## Mo5Sn (Cmmm)
GGA-PBEsol results
resistivity at 300 K: 35.3 μΩ cm

## Ag3Cl4Cu (I-42m)
DD-r²SCANH results
theoretical smallest direct gap: 3.123 eV

## Br6RbV (C2/m), in the unit cell of RbVCl6
r²SCAN results
remark: without LO-TO splitting
top optical phonon: 245 cm⁻¹

## InLaSe2 (Amm2)
mBEEF results
theoretical band gap: 0.29 eV

## BaBrHO (P63mc)
HSE results
volume: 24.0 Å³ per atom

## Mg2SSe (P-4m2), [001] axis strained uniaxially by -2.4%
r²SCAN results
mean transverse strain: 0.993 %

## Br2CaCl4SbTl (C2), [001] axis strained uniaxially by -3%
MACE-MPA-0 (machine-learned potential) results
volume: 36.0 Å³ per atom

## Au2CuPS4 (I-4)
r²SCAN results
density: 6.543 g/cm³
mean distance to the nearest neighbour: 2.218 Å
lattice constant a: 5.538 Å
lattice constant c: 10.21 Å
mean distance from the Au site to its 4 nearest neighbours: 2.513 Å

## HfP2 (P4/nmm)
OFR2 results
energy of formation: -0.97 eV per atom

## zirconium(IV) selenide (R-3m), (0001) biaxial strain, ε = +0.75%
BEEF-vdW results
volume: 28.8 Å³ per atom

## hafnium triselenide (P21/m)
rVV10 results
volume: 24.4 Å³ per atom

## AlInK2Te4 (I-42m)
GGA-PBEsol results
static permittivity: 11.0

## CaMoN2 (P63/mmc)
HSE results
remark: without LO-TO splitting
top optical phonon: 801 cm⁻¹

## BaSrCaRuO6 (I-4)
HSE results
volume: 14.0 Å³ per atom

## Ta2TiN3 (Amm2)
SevenNet-0 (machine-learned potential) results
energy of formation: -1.22 eV per atom

## lithium hexafluorophosphate (Fm-3m)
vdW-DF3-opt1 results
lowest optical phonon at the zone centre (negative if imaginary): -67.04 cm⁻¹

## I6MgPb2 (C2/m), [010] axis strained uniaxially by +1.5%
r²SCAN+D3(BJ) results
energy relative to the unstrained cell: 0.713 meV/atom
uniaxial stress, positive in tension: 0.365 GPa

## C2CaN2Se2 (C2/c), [010] axis strained uniaxially by +3.6%
GGA-PBEsol results
theoretical band gap: 2.78 eV

## D022 tantalum trialuminide (I4/mmm), (001) biaxial strain, ε = +1%
HISS+SOC results
theoretical band gap: 0.00 eV
measured: unstrained TaAl3 (I4/mmm): band gap = 0 eV (metallic, no gap)

## N2Sc3 (P-3m1), (0001) biaxial strain, ε = +1.5%
v2-sregTM results
density of states within about 0.2 eV of the Fermi level: 0.327 states/eV per atom

## Ba2PbSrO4 (Cmmm)
MACE-MPA-0 (machine-learned potential) results
energy of formation: -2.27 eV per atom

## InSc2Zr (Pmm2)
PET-OMat-S (machine-learned potential) results
bulk modulus: 65 GPa

## wurtzite boron monoarsenide, external pressure of 12 GPa
GGA-PBEsol results
long-wavelength refractive index (mean over directions): 3.082
birefringence (extraordinary less ordinary index): 0.093
measured: BAs (zincblende, F-43m) at ambient pressure: refractive index = 3.04 (at 908 nm)

## C2NbV (P-6m2)
rMS-RPBEl results
density of states within about 0.2 eV of the Fermi level: 0.582 states/eV per atom
mean Fermi velocity: 4.445 10⁵ m/s